Simulation summary

monoclinic Ba2Si3O8 in P2_1, #4, (102)-oriented surface; r2SCAN; surface energy: 0.79 J/m²
monoclinic Al2Si2O7 in C2/c, #15, (11-1)-oriented surface; r2SCAN; surface energy: 1.12 J/m²
tetragonal SnGe15Si8 in P-42m, #111, (102)-oriented surface; r2SCAN (remark: may be polar); surface energy: 1.27 J/m²
hexagonal Nd3BeAlS7 in P6_3, #173, (10-10)-oriented surface; r2SCAN; surface energy: 0.69 J/m²
lautite (CuAsS) in Pnma, #62, (301)-oriented surface; r2SCAN; surface energy: 0.44 J/m²
monoclinic LiSbO2 in C2/c, #15, (010)-oriented surface; r2SCAN; surface energy: 0.07 J/m²
orthorhombic Y2BiO2 in Amm2, #38, (102)-oriented surface; r2SCAN; surface energy: 0.70 J/m²
tetragonal AgCu2NbTe4 in P-42m, #111, (001)-oriented surface; r2SCAN+rVV10; surface energy: 0.49 J/m²
Co2Rh in C2/m, (101) surface; r2SCAN; surface energy: 2.27 J/m²
trigonal Nb2Ag2Hg7Pb5S4 in P3m1, #156, (0001)-oriented surface; PBEsol; surface energy: 0.05 J/m²
hexagonal Sc2Ta3Hg2C4 in P6_3/mmc, #194, (0001)-oriented surface; r2SCAN; surface energy: 0.88 J/m²
Mn3As in Cmcm, (010) surface; r2SCAN; surface energy: 0.88 J/m²
ternary skutterudite Rh2Ge3Se3 in R-3, #148, (31-42)-oriented surface; r2SCAN; surface energy: 1.05 J/m²
rhombohedral Pt2Bi3 in R-3, #148, (01-15)-oriented surface; r2SCAN; surface energy: 0.64 J/m²
Ba2La4O3N3 in P-3m1, (01-14) surface; r2SCAN+rVV10; surface energy: 0.74 J/m²
Al15Ti8IrO40 in P1, (1-10) surface; r2SCAN; surface energy: 1.15 J/m²
orthorhombic VO in Pmmn, #59, (101)-oriented surface; r2SCAN; surface energy: 1.40 J/m²
monoclinic Hg5Cd12SnSe6S12 in Cm, #8, (131)-oriented surface; r2SCAN+rVV10; surface energy: 0.40 J/m²
tetragonal ordered Mg0.5Zn0.5S in P-4m2, #115, (112)-oriented surface; r2SCAN; surface energy: 0.60 J/m²
tetragonal Cd2PCl in I-42d, #122, (101)-oriented surface; r2SCAN (remark: perhaps lowered by a distortion); surface energy: 0.40 J/m²
tetragonal HfZr2Ni2 in P4/mbm, #127, (110)-oriented surface, no spin; r2SCAN; surface energy: 2.03 J/m²
hexagonal Zr5CSb3 in P6_3/mcm, #193, (10-10)-oriented surface; PBEsol; surface energy: 1.33 J/m²
cubic RbW2O6 in Fd-3m, #227, (111)-oriented surface; r2SCAN; surface energy: 0.66 J/m²
monoclinic ordered Cd0.25Zn0.75O in P2_1, #4, (102)-oriented surface; r2SCAN; surface energy: 1.00 J/m²
monoclinic CuGeO3 in C2/m, #12, (100)-oriented surface; r2SCAN+U+rVV10; surface energy: 0.28 J/m²
triclinic La7SnTa7MoO32 in P1, #1, (010)-oriented surface; r2SCAN; surface energy: 0.99 J/m²
trigonal Zr3C2Sb2 in P-3m1, #164, (0001)-oriented surface; r2SCAN; surface energy: 0.03 J/m²
Hf3ZrO8 in I-42m, (112) surface; r2SCAN; surface energy: 1.35 J/m²
rhombohedral SrCaBiTaO6 in R3, #146, (02-21)-oriented surface; r2SCAN; surface energy: 1.04 J/m²
hexagonal TaIr7 in P-6m2, #187, (0001)-oriented surface; r2SCAN; surface energy: 2.47 J/m²
Ti10Ge5N18 in Cm, (001) surface; r2SCAN; surface energy: 0.07 J/m²
monoclinic YCuI4 in C2/m, #12, (201)-oriented surface; r2SCAN+D4; surface energy: 0.12 J/m²